Computed values

| compound | case | method | remark | FK-model width of a shear domain boundary [nm] |
|---|---|---|---|---|
| 0°-aligned WSe2 bilayer undergoing interlayer slip from AbA-BcB to AbA-CaC stacking | -2% in-plane biaxial strain, sites labeled bottom to top, uppercase for anions and lowercase for cations | rev-vdW-DF2 | the same calculation in r2SCAN+rVV10 missed its lab check; sensitive to the choice of valence shells | 4.46 |
| parallel-stacked bilayer InSe switched from AbbA BccB to AbbA CaaC by interlayer sliding | -4% in-plane biaxial strain, sites labeled bottom to top, uppercase for anions and lowercase for cations | rev-vdW-DF2 | the same calculation in r2SCAN+rVV10 missed its lab check; sensitive to the choice of valence shells | 3.82 |
| 180°-twisted (antiparallel) PtSe2 bilayer whose stacking slides from AbC AcB to AbC BaC | +2% in-plane biaxial strain, sites labeled bottom to top, uppercase for anions and lowercase for cations | rev-vdW-DF2 | the same calculation in r2SCAN+rVV10 missed its lab check; sensitive to the choice of valence shells | 2.71 |
| a parallel bilayer of WS2 sliding from AbA BcB to AbA CaC stacking | at -2% biaxial strain, sites lettered from the bottom, anions in capitals | r2SCAN+rVV10 | this method missed its lab check | 4.89 |
| a parallel bilayer of H-MoTe2 sliding from AbA BcB to AbA CaC stacking | under a vertical pressure of 0.5 GPa, sites lettered from the bottom, anions in capitals | r2SCAN+rVV10 | this method missed its lab check | 3.29 |
| 180°-twisted (antiparallel) PtS2 bilayer whose stacking slides from AbC AcB to AbC BaC | 8 GPa out-of-plane compression, bottom-to-top site notation, anions capitalized | optB86b-vdW | the same calculation in r2SCAN+rVV10 missed its lab check; sensitive to the choice of valence shells | 1.65 |
| 180°-twisted (antiparallel) HfSe2 bilayer whose stacking slides from AbC AcB to AbC BaC | +2% in-plane biaxial strain, sites labeled bottom to top, uppercase for anions and lowercase for cations | optB86b-vdW | the same calculation in r2SCAN+rVV10 missed its lab check; sensitive to the choice of valence shells | 4.37 |
| R-type 2L-BN in a sliding-induced stacking transition from Ab Bc to Ab Ca | +4% in-plane biaxial strain, sites labeled bottom to top, uppercase for anions and lowercase for cations | r2SCAN+rVV10 | this method missed its lab check | 6.29 |